Calculated properties

We ran ωB97X-D3(BJ) on gaseous InMe2(CH2tBu) (name: dimethyl(neopentyl)indium) and found that its ZPE correction is 5.999 eV. When the reaction Ti(cyclo[CCHCHCHCH])* → Ti* + cyclo[CCHCHCHCH]* on Si-terminated C54-TiSi2(111) precovered with 8.8 Si per nm² (A = 1.36 nm²) is calculated with harmonic transition-state theory on RPBE//rev-vdW-DF2 (remark: the surface itself rearranges; the saddle is mainly another motion than the bond's breaking), the log₁₀ of the forward rate constant k$_f$ (s⁻¹) at 200 °C is -15.3, the log₁₀ of the forward rate constant k$_f$ (s⁻¹) at 300 °C is -10.3, the log₁₀ of the forward rate constant k$_f$ (s⁻¹) at 400 °C is -6.7 and the log10 k$_b$ (s⁻¹ per site, unit coverages) at 300 °C is 3.8. We ran r²SCAN on amorphous InGaZnO$_4$ (quenching rate = 270 K/ps) with one O atom replaced by F (O site, original bond lengths Ga–O 1.84 Å, Zn–O 2.05 and 2.18 Å, In–O 2.14 Å, E$_F$ at the CBM, referenced to ½F$_2$ and ½O$_2$) (remark: a learned potential made the glass; not checked against measurements; one site in one model; in a larger cell the conduction band may take its electrons) and found that its defect formation energy E^f[X^q] for q = -1 is 1.29 eV. When (dimethylamino)trimethylsilane adsorbed on bare (0001) face of ruthenium (A = 1.01 nm², P = 10 Pa) is calculated with transition-state theory on r²SCAN+rVV10, the log10 of the equilibrium site occupancy (fraction of sites) by the intact molecule at 250 °C, neglecting reactions is -0.8. We ran HSE on an O vacancy with added 2 Cl near the interface of amorphous SiO2 on amorphous InGaZnO4 (0.8 Å into the amorphous InGaZnO4 from interface 1) (remark: one site in one model; a lower structure may be missing; includes a wider rearrangement of the stack; not checked against measurements) and found that its energy change on passivation, atoms exchanged with Cl$_2$ molecules, Fermi level at midgap of amorphous InGaZnO$_4$ (negative if exothermic) is 0.66 eV and its passivation reaction energy ΔE (reactants 2 HCl, product H$_2$, negative if exothermic), E$_F$ at amorphous InGaZnO$_4$ midgap is 2.62 eV. We ran transition-state theory on optB88-vdW//r²SCAN+rVV10 on the reaction Ru(EtCp)2 → C14H17Ru* + H* (by C-H scission; Ru(EtCp)2 = bis(ethylcyclopentadienyl)ruthenium) at a full inhibitor layer of butylphosphonic acid (bound by BuPO3H2 → PC4H10O3* + ½ H2; 5.4 per nm²) on bare (111) face of copper (A = 1.48 nm², P = 10 Pa) (remark: not checked against measurements; a surface atom is drawn up, over an unknown barrier; from a constrained structure, not a true saddle; the final products' energy is unknown; with estimated vibrations) and found that its log10 of the net turnover frequency in s⁻¹ at 150 °C, neglecting competing reactions is -29.3, its log10 of the net turnover frequency in s⁻¹ at 250 °C, neglecting competing reactions is -23.8 and its log10 of the net turnover frequency in s⁻¹ at 350 °C, neglecting competing reactions is -20.0. We ran r²SCAN on P segregated at the Σ3 (112)[1$\bar{1}$0] symmetric tilt grain boundary in fcc Ir (optimal segregation site, A = 0.72 nm² per solute atom) and found that its smallest P-Ir spacing around the P solute is 2.20 Å, its Bader charge of the P solute is 0.43 e and its Voronoi volume V$_V$ of solute P is 10.8 Å3. When the gas-phase reaction PCl3 + HF → PFCl2 + HCl is calculated with transition-state theory on CCSD(T)//PBE0-D3(BJ) (remark: not checked against measurements; the barrier from the reactants' complex may be much higher), the lg(k′/s⁻¹) at 200 °C and 100 Pa coreactant partial pressure, pseudo-first-order is -13.7, the lg(k′/s⁻¹) at 300 °C and 100 Pa coreactant partial pressure, pseudo-first-order is -10.7 and the lg(k′/s⁻¹) at 400 °C and 100 Pa coreactant partial pressure, pseudo-first-order is -8.6.